First-principles data

compound, space group, case, theory, remark, result
Bi, "R-3m, #166", "(10-11) surface plane, Bi atom 1.41 Å below the outermost atom, on one face of a 18.7 Å A7 slab with a stepped cut, 9.06 × 9.80 Å cell at 62°", r²SCAN, may depend on the slab's thickness, q_Bader 0.00 e; nearest-neighbour Bi-Bi distance 3.044 Å
BN, "F-43m, #216", "(100) surface plane, slab thickness 18.0 Å, stepped cleavage surface, lateral cell dimensions 5.11 × 5.11 Å, B at depth 1.48 Å from the uppermost atom", r²SCAN, may depend on the slab's thickness, q_Bader 2.23 e; nearest B–N separation 1.445 Å